Formula; Symmetry; System; Theory; Remark; Energy of formation [eV]
Ti3PtSi4; Pm; neutral Ti vacancy (site 2 of 3), 32-atom cell, from the pure elements; vdW-DF2; doubtful: it includes the strain energy of another functional's geometry; 0.8
VZn2Ga; P4/mmm; neutral Ga vacancy, 32-atom cell, from the pure elements; DFT (PBEsol); -; 2.0
MgPt5Ga; P4/mmm; neutral Pt vacancy (12-fold site), 28-atom cell, from the pure elements; HSE06 hybrid DFT; doubtful: it includes the strain energy of another functional's geometry; 1.0
Ru7IrSi8; Fmmm, no. 69; neutral V(Ru) (site 3 of 3), 32-atom cell, from the pure elements; r²SCAN+SOC; doubtful: it includes the strain energy of another functional's geometry; 1.6
MgZr2Pt; P4mm, no. 99; neutral V(Zr) (13-fold site), 32-atom cell, from the pure elements; vdW-DF3-opt2; doubtful: it includes the strain energy of another functional's geometry; 3.4
Ba3CaSn2O9; P-3m1, no. 164; neutral V(Ba) (site 1 of 2), 30-atom cell, from the pure elements; AM05; doubtful: it includes the strain energy of another functional's geometry; 9.3
Mn2AuC; P63/mmc, no. 194; neutral V(Au), 32-atom cell, from the pure elements; r²SCAN+rVV10; doubtful: it includes the strain energy of another functional's geometry; 1.6
Ga5Al3P2As6; Pm; neutral P vacancy (next to 2 Al and 2 Ga), 32-atom cell, from the pure elements; r2SCAN meta-GGA; -; 3.9
Zr3IrRhNiAl3; P3, no. 143; neutral V(Al), 27-atom cell, from the pure elements; r2SCAN meta-GGA; -; 2.9
HfCu4Al; F-43m, no. 216; neutral Cu(Hf), 48-atom cell, from the pure elements; DFT (PBEsol); doubtful; 0.4
GaBP2; Pmc21, no. 26; neutral V(B), 32-atom cell, from the pure elements; DFT-LDA; doubtful: it includes the strain energy of another functional's geometry; 2.7
La2Pd4InGe3; P-4m2, no. 115; neutral O(i), 30-atom cell, from the pure elements; r2SCAN meta-GGA; -; -2.7
ordered Ba0.5Sr0.5Ga2O4; P-31m, no. 162; neutral Ba(i), 42-atom cell, from the pure elements; HSE06 hybrid DFT; doubtful: it includes the strain energy of another functional's geometry; 3.9
W2MoReS8; Imm2, no. 44; neutral Mo(W), 24-atom cell, from the pure elements; rVV10; -; -0.2
Ta4V2C3; P3m1; neutral V interstitial, 36-atom cell, from the pure elements; DFT (PBEsol); -; 4.7
ordered Sn0.0625Si0.4375Ge0.5; P-42m, no. 111; neutral Ge(Si) (site 4 of 4), 32-atom cell, from the pure elements; HSE06 hybrid DFT; doubtful: it includes the strain energy of another functional's geometry; 0.0